Calculated properties

electron-induced dipolar dissociation of gaseous ScFCl$_{2}$ into Cl⁻ and ScFCl⁺ by CCSD(T)//ωB97X-D3(BJ) (remark: not checked against measurements) -> thermodynamic threshold (T = 0 K) 8.86 eV
m-ZrO$_{2}$ (111) slab in vacuum (P21/c, 5 cation layers), 49 Å² surface cell, 4 HF added to each of the top and bottom faces by r2SCAN on r2SCAN+rVV10 geometries (remark: not checked against measurements) -> surface energy per unit area (mean of both faces, relative to the crystal and free HF at 0 K) -0.9 J m⁻², total energy referenced to the bulk monoclinic (P21/c) crystal and isolated HF molecules at T = 0 K -280.8 meV per cation, ΔE$_{ads}$ per HF vs. the bare slab (exothermic if negative) -1.735 eV
gaseous TeHMe by PBE0-D3(BJ) -> interatomic distance between the central tellurium atom and the hydrogen atom of the ligand 1.658 Å, interatomic distance between the central tellurium atom and the carbon atom of the ligand 2.141 Å, IAO net atomic charge on the central tellurium atom 0.14 e, QTAIM atomic charge q(Te) at the central atom 0.42 e
amorphous InGaZnO$_{4}$ with 6.9 OH groups/nm², surface O atom (bonded to H and Zn, and to Si of the adsorbate; donating an H bond to O; 0.1 Å above the adsorbate-free surface's top heavy atom) beside reacted SiH2I2 (split into SiH2 (on O), I (on Zn) and I (on In)), adsorbed at an areal density of 0.86/nm² by r2SCAN ΔSCF on r2SCAN+rVV10 geometries (remark: its lab check passed, but had no case like this; one small patch, and a learned potential made the glass; the surface is metastable, as it has a lower form; other products may be lower) -> binding energy E$_{b}$ of the oxygen 1s level with respect to the vacuum level of the surface without adsorbates (calibrated to one measured line) 536.79 eV, XPS chemical shift of O 1s from the substrate component 2.25 eV, O 1s core-level shift excluding final-state screening, relative to the same line of the substrate 0.84 eV, final-state (screening) contribution to the O 1s binding energy shift from the substrate line 1.41 eV
reaction of Si(OH)$_{2}$(CH$_{3}$)(OSiH$_{3}$) with H$_{2}$O$_{2}$ in water to give Si(OH)$_{2}$(CH$_{3}$)(OOH) and SiH$_{3}$(OH), undissociated species, c = 1 mol/L, pure H2O as implicit solvent only by r2SCAN-D4/SMD//B3LYP-D4 (remark: checked against only a few measurements) -> Gibbs free energy change for the reaction at 25 °C 23.1 kJ mol⁻¹
niobium disilicide (NbSi$_{2}$) (space group No. 180), point defect W$_{Si}$ by RPBE (remark: not checked against measurements) -> formation energy relative to the most stable W site in the extreme Nb-rich limit, where a native defect has zero formation energy 0.00 eV, formation energy relative to the most stable W site in the extreme Si-rich limit, where a native defect has zero formation energy 6.06 eV, E$_{f}$ − E$_{f}$,min for W sites at mid-range chemical potentials 2.91 eV
niobium (Nb) (space group No. 229), freestanding NW (wire axis ∥ [110], D = 0.45 nm), 4 atoms in one repeat length by RPBE on rescaled r2SCAN geometries (remark: run without spin, though it may be magnetic) -> Fermi-level DOS per atom 1.93 states/(eV atom)
monoclinic HfO2 (space group P21/c), interstitial Al by DD-RSH-CAM (remark: a lower state may be missing; this method missed its lab check) -> (3+/+) transition level above the valence band 5.18 eV, (3+/+) transition level below the conduction band 1.60 eV
one added water molecule (whole or as two hydroxyls) in amorphous Ga-Zn oxide (Ga:Zn = 1:1), at a site beside a void where it rests at charge 0 as two hydroxyls, with O bonded to Zn at 1.93 Å, Zn at 2.00 Å, Zn at 2.10 Å, and O bonded to Zn at 1.90 Å, Fermi level at the conduction band minimum, against water vapour by HSE06 (relaxed in HSE06) (remark: a learned potential made the glass; not checked against measurements, and a related check on crystals missed; without dispersion; one site in one model) -> formation energy of the defect in the 0 charge state -0.47 eV
gas-phase DEA reaction BFCl$_{2}$ + e⁻ → BCl$_{2}$⁻ + F by ωB97M-V//ωB97X-D3(BJ) (remark: not checked against measurements) -> thermodynamic threshold (T = 0 K) 5.74 eV
bare Mo(110) surface, ordered monolayer of the phosphonic acid C4H11O3P (R-PO(OH)2 → RPO3H* + ½ H2, R = butyl), surface density 3.58 molecules per nm², 1 in each cell by optB88-vdW on rev-vdW-DF2 geometries (remark: this kind of calculation missed its lab check; such changes were mostly too negative; noisy by about 0.05 eV) -> work function shift ΔΦ on coating -1.80 eV
lone Rh adatom on a coherently strained 2 ML Rh overlayer on Ir(111) by r2SCAN+rVV10 (remark: this method missed its lab check on metal adatoms; the program warned about an electronic state; functionals disagree on its spin; the slab's magnetism may be an artefact; the added element's arrangement is assumed) -> E$_{ads}$ (vs. isolated atom, negative = bound) -4.387 eV